{"formula": "C on Si's site near the interface of nitrided SiO2 on the polar faces of 4H-SiC", "case": "3.2 Å into the 4H-SiC from interface 1, the Si face, (0001), of 4H-SiC against nitrided SiO2, at a site bonded to 4 C", "xc": "HSE06", "remark": "one site in one model; this method missed its lab check; includes rebonding", "optical charge-transition level from charge +1 to 0, relative to the 4H-SiC VBM [eV]": 1.29, "relaxation energy after the vertical transition from charge +1 to 0 [eV]": 0.78, "configuration coordinate displacement ΔQ for the +1/0 transition [amu^½ Å]": 4.8}